NiSO₄ [Cmcm] / DFT (r2SCAN) / E_form -1.41 eV/atom; vs measured: formation enthalpy = -873.2 kJ/mol (orthorhombic, 298 K)
RbTiCl₃ [P6₃/mmc] / DFT (r2SCAN) / E_form -2.03 eV/atom; vs measured: RbTiCl3 (phase not stated): formation enthalpy = -246.6 kcal/mol
KBaVS₄ [P2₁/m] / DFT (PBE) / E_form -1.41 eV/atom
CsMnPdF₆ [P4₁] / r²SCAN+rVV10 / E_form -2.48 eV/atom
BiSb₃S₆ [Pmc2₁] / r²SCAN+D4 / E_form -0.35 eV/atom
SrCdGe [P6₃/mmc], treated as non-magnetic / DFT (r2SCAN) / E_form -0.57 eV/atom
CeReFeB₆ [Imm2] / DFT (r2SCAN) / E_form -0.48 eV/atom
Cs2RbCoF6 [Fm-3m], no spin / r²SCAN+U / E_form -2.75 eV/atom
NaTl₂In [Fm3̄m] / DFT (r2SCAN) / E_form -0.12 eV/atom
Tb3BO6 [Cmc21] / DFT (PBE) / E_form -3.24 eV/atom
TlScSnS3 [P3m1] / DFT (r2SCAN) / E_form -1.17 eV/atom
Mg₂RhH₅ [P4/nmm] / r²SCAN+rVV10 / E_form -0.39 eV/atom
(H₂O₂)(Br₂) [P2₁/c] / r²SCAN+rVV10 / E_form -0.32 eV/atom
LiSn₂As₂ [P3̄m1] / DFT (r2SCAN) / E_form -0.22 eV/atom
ZrPt₄ [I4/m] / DFT (PBE) / E_form -0.72 eV/atom
MgMn₃Te₄ [Fdd2] / r²SCAN+rVV10 / E_form -0.66 eV/atom